Compound & Space group & System & Method & Remark & Result \\
\hline
SiO$_{2}$(101) (α-cristobalite, 4.9 single silanols/nm²) & - & reaction O-AlCl2* + H2O2 → O-AlCl(OOH)* + HCl (co-reactant's ligand exchange; following O-H* + AlCl3 → O-AlCl2* + HCl; the grafted Al is bonded to one O and one OH of the surface), cell area 1.63 nm² & transition-state theory on r2SCAN+rVV10 & this method missed its lab check on barriers; a higher saddle may lie on the way & log10 of the pseudo-first-order rate constant (s⁻¹) for reaction of a free site with the gas at 1 Torr and 200 °C -1.4; log10 of the pseudo-first-order rate constant (s⁻¹) for reaction of a free site with the gas at 1 Torr and 300 °C -1.0; log10 of the pseudo-first-order rate constant (s⁻¹) for reaction of a free site with the gas at 1 Torr and 400 °C -0.6; lg(k/s⁻¹) for passage over the barrier from the adsorbed state at 100 °C -3.9; lg(k/s⁻¹) for passage over the barrier from the adsorbed state at 200 °C -0.5; lg(k/s⁻¹) for passage over the barrier from the adsorbed state at 300 °C 1.8 \\
bixbyite In$_{2}$O$_{3}$ & Ia-3, no. 206 & nitrogen at an interstitial site (N$_\text{i}$), total spin moment of 1 μB in the +2 charge state and 2 μB in the +1 charge state & HISS & this method missed its lab check & (2+/+) level relative to the valence band maximum 2.61 eV; (2+/+) level's depth below the conduction band minimum 0.93 eV \\
cubic Ta & Im-3m, no. 229 & Au on Ta's site at the 1/2⟨111⟩ 71° mixed dislocation, b = 1/2⟨111⟩, ξ ∥ ⟨111⟩, (110) glide plane, defect repeated periodically every 8.5 Å along the line & r2SCAN on PBEsol geometries & this method missed its lab check & defect–dislocation interaction energy, with attraction counted as positive 0.20 eV \\
detachment of CO from surface-bound Rh(CO), with both CO and Rh staying adsorbed, on Rh(100) & - & - & harmonic transition-state theory on rev-vdW-DF2 & this method missed its lab check on barriers & 200 °C forward rate constant, log10(k/s⁻¹) 10.5; 300 °C forward rate constant, log10(k/s⁻¹) 11.0; 400 °C forward rate constant, log10(k/s⁻¹) 11.3; log₁₀(k_−1/s⁻¹), reverse step, per site with θ = 1 for each reacting adsorbate, T = 300 °C 9.7 \\
the reaction Zr(C2H5)I3* → Zr(C2H4)I3* + H* on Al-terminated D023-ZrAl3(110) & - & - & optB88-vdW//rev-vdW-DF2 & this method puts whole depositions too far uphill & ΔE$_{r}$ (each adsorbed species calculated separately) -0.03 eV \\
α-AlF3(01-12) at its sixfold site & - & reaction Al(OiPr)3* → Al vacancy + Al(OiPr)3(g) at a top Al atom (originally bonded to 6 F), 1.92 nm² cell & r2SCAN+rVV10 & not checked against measurements; a state may be metastable & ΔE$_{des}$ of the etch product 5.68 eV \\
3C-SiC & F-43m, no. 216 & iron substitutional on silicon (FeSi), q = +2, S = 2/2, without phonon–carrier scattering, n$_{def}$ = 1×10²⁰ cm⁻³ & r2SCAN + T-matrix and Boltzmann transport & this method missed its lab check on dopants that give free carriers; the defect's scattering is probably a little low; leaves out scattering by the defect's spin or reorientation; may not be converged in the phonon mesh & lattice thermal conductivity κ$_{L}$ at 300 K for a boundary mean free path of 20 nm 29.2 W/m·K; lattice thermal conductivity κ$_{L}$ at 300 K for a boundary mean free path of 100 nm 63.9 W/m·K; lattice thermal conductivity κ$_{L}$ at 300 K for a boundary mean free path of 1000 nm 120 W/m·K \\
m-HfO$_{2}$ & - & carbon-zirconium pair (CO–ZrHf), -1 charge state, spin-1/2, at the O site with 4 Hf neighbors at an average distance of 2.20 Å, near-C1 symmetry & HSE06 & this charge is never the stable one & total spin-up minus spin-down population of the C atoms 0.70 electrons; total spin-up minus spin-down population of the Hf atoms 0.09 electrons; total spin-up minus spin-down population of the O atoms 0.18 electrons; total spin-up minus spin-down population of the Zr atoms 0.03 electrons \\
near-interface carbon interstitial in Al$_{2}$O$_{3}$/4H-SiC(0001) & - & 3.1 Å deep in amorphous Al$_{2}$O$_{3}$, counted from interface 1 (Si face (0001) of 4H-SiC), coordinated by 1 Al and 2 O at charge +2, by 4 Al at charge -4 & TASK & one site in one model; its depth differs with its charge; the same calculation in HSE06 missed its lab check & effective correlation energy U_eff at charge state +1 -0.29 eV; effective correlation energy U_eff at charge state 0 1.07 eV \\
Ru(CO)$_{4}$ adsorbed on the Ru(0001) surface precovered with 5.9 × 10^14 O atoms/cm² & - & supercell area of 1.02 nm² & RPBE//rev-vdW-DF2 & the same calculation in rev-vdW-DF2 missed its lab check on clean surfaces; a ligand is bound by another atom than usual; an adsorbed state may be short-lived; it may split as it lands & ΔE$_{ads}$ relative to the clean surface (positive = weaker adsorption) 0.86 eV \\
the gas-phase protolysis TaH2Cp2I + HI → TaHCp2I2 + H2 & - & - & PBE0-D3(BJ)//ωB97X-D3(BJ) & the same calculation in ωB97M-V missed its lab check on transition metals' reaction enthalpies & H(products) − H(reactants) at 298 K -71.6 kJ/mol \\
6-atom Al cluster on TiN(111) terminated by a complete F layer at the positions of the next N layer & - & putative global minimum, unreacted with the surface & PBEsol & the same calculation in r2SCAN+rVV10 missed its lab check; the intact adatom is only metastable; a larger cell may hold a lower, longer shape; rests on an intact structure that is metastable against reacting with the surface; an idealized termination & energy to remove one atom from the cluster as an isolated adatom 1.86 eV \\
octafluorocyclobutane adsorbed on fluorinated monoclinic ZrO2(-111), with 18.0 F per nm² & - & coverage 0.75 per nm², intact & RPBE-D3//r2SCAN+rVV10 & not checked against measurements; the surface is metastable, as it has a lower form & adsorption energy (negative if bound) -0.13 eV \\
clean Si$_{0.5}$Ge$_{0.5}$(100)-p(2×2) surface with buckled dimers & - & one impact of a neutral 50 eV Ar atom, incident along the normal, aimed at a point 0.1 Å from the highest atom, which is Ge, on a line that passes 0.09 Å from Ge at the top and 1.84 Å from Ge 1.7 Å below the top, slab at 0 K & r2SCAN molecular dynamics & the slab is thin for this impact; one trajectory, not a mean & end-of-run kinetic energy of the non-escaping atoms at t = 466 fs 3.49 eV; potential energy change at the end of the simulation (466 fs) 12.93 eV; energy extracted by the damping forces emulating the rest of the solid over the whole 466 fs run 21.39 eV \\
β-Si3N4(0001) with 6.0 NH2 and 6.0 NH per nm² & - & band of the symmetric N-H stretch of hydrogen-bonded NH2 bonded to Hf and Si (one mode per cell) at the reacting site after the step N-H* + HfI4 → N-HfI3* + HI, 1.5 nm² cell & r2SCAN+rVV10 & not checked against measurements; the product may have lower forms & IR intensity per cell with the field normal to the surface 0.0 km/mol \\
Nb on Mo's site beside C on S's site in free-standing monolayer 2H-MoS2 & - & - & r2SCAN+rVV10 & not checked against measurements & complex binding energy for neutral pair from neutral constituents (energy released on pairing) 0.01 eV \\
amorphous In-Ga oxide (In:Ga = 3:1) & - & O atom (bonded to 3 In and 1 Ga; 3.50 Å from the defect) at an O vacancy (charge 0; the missing O was bonded to 3 In; nearest metals In at 1.6 Å, In at 1.8 Å, In at 2.3 Å, Ga at 3.6 Å and In at 3.8 Å) & r2SCAN & not checked against measurements; a learned potential made the glass; with the core hole its sign may differ & initial-state O 1s core-level binding energy shift relative to the O average in the defect-free film -0.02 eV; defect-induced initial-state shift in the O 1s binding energy of the same atom -0.07 eV \\
wurtzite AlN & - & magnesium-zirconium pair (MgAl–ZrAl), Q = +1, S = 1/2, point group ~Cs & DD-PBE0 on HSE06 geometries & - & total spin-up minus spin-down population of the Al atoms -0.01 electrons; total spin-up minus spin-down population of the Mg atoms 0.03 electrons; total spin-up minus spin-down population of the N atoms 0.98 electrons; total spin-up minus spin-down population of the Zr atoms 0.00 electrons \\
Si(100)-(2×1), with one OH and one H on each dimer, and every OH on the same side of the row & - & C atom (in a molecule with no bond to the surface; bonded to 3 H and Si; one of 3 alike) of intact adsorbed SiMe3(OMe), coverage 0.85 per nm² & r2SCAN ΔSCF on r2SCAN+rVV10 geometries & not checked against measurements; the surface is metastable, as it has a lower form & ΔBE(C 1s) referenced to C with 3 H neighbors and one Si neighbor in gaseous SiMe3(OMe) -0.33 eV; initial-state part of the C 1s shift (relative to C bonded to 3 H and Si in gaseous SiMe3(OMe)) 0.63 eV; final-state (screening) part of the C 1s shift (relative to C bonded to 3 H and Si in gaseous SiMe3(OMe)) -0.96 eV \\
ordered Hf$_{0.5}$Zr$_{0.5}$O$_{2}$ & Pc, no. 7 & lanthanum substitutional on zirconium (LaZr), total spin moment of 2 μB in the +1 charge state and 1 μB in the 0 charge state & HSE06 & the same atoms are lower as another defect; the host also self-traps holes; such energies were too low in their lab check & vertical hole photoionization energy of the defect in charge state +1 1.95 eV \\
Ge-centred dangling bond with Si₂Ge back-bonds near the SiO$_{2}$/Si$_{0.5}$Ge$_{0.5}$(001) interface with Si$_{0.5}$Ge$_{0.5}$ at its own relaxed lattice constant & - & 0.5 Å into the Si0.5Ge0.5 from interface 2, total charge 0, reaction: Ge-H → H in one of that atom's back bonds & HSE06 + transition-state theory with a kT/h prefactor & one path at one site in one model; this method missed its lab check & log10 of the ZPE-corrected forward rate constant in s⁻¹ at 125 °C -5.3; log10 of the ZPE-corrected forward rate constant in s⁻¹ at 400 °C 2.4 \\
amorphous Ga-Zn mixed oxide with a molar Ga-to-Zn ratio of 2:1 & - & Ga atom (neighbours O at 1.89, 1.89, 1.99, 2.04 and 2.06 Å; nearest metal Ga at 2.82 Å; 2.1 Å from the defect) at an O vacancy with one H 3.0 Å away (charge 0; as H on metal; the missing O was bonded to 2 Ga and 2 Zn; the metals nearest to the vacant site are Ga at 1.9 Å, Zn at 2.1 Å, Ga at 2.1 Å, Zn at 3.2 Å and Ga at 3.2 Å) & LAK on r2SCAN geometries & not checked against measurements; a learned potential made the glass; the isotropic part lacks core polarization; this form is never the stable one in HSE06 & isotropic average Tr(A)/3 of the ⁶⁹Ga hyperfine tensor 51.1 MHz; ⁶⁹Ga hyperfine tensor principal component with the smallest absolute value 46.6 MHz; ⁶⁹Ga hyperfine coupling A$_{yy}$ (intermediate-magnitude principal value) 47.2 MHz; principal value of A(⁶⁹Ga) with the largest magnitude 59.6 MHz \\
Y$_{2}$O$_{3}$ (bixbyite), (111) surface, no adsorbates & - & reaction Y(CH3COO)* + CH3COOH(g) → Y(CH3COO)2* + H* (on O) at a top Y atom (originally bonded to 5 O), 1.94 nm² supercell & r2SCAN+rVV10 & not checked against measurements; a state may be metastable & ΔE$_{rxn}$ for the ligand-uptake step -2.14 eV \\
polar orthorhombic HfO$_{2}$ (space group Pca2_1) with 6.25% of the cations replaced by Gd and 3.12% of the anions replaced by F & - & unstressed, one Hf$_{30}$Gd$_{2}$O$_{62}$F$_{2}$ SQS, +P to −P along the lowest unconstrained path located, 32 f.u. switched & LDA & not checked against measurements & switching barrier E$_{b}$ 54.6 meV per formula unit \\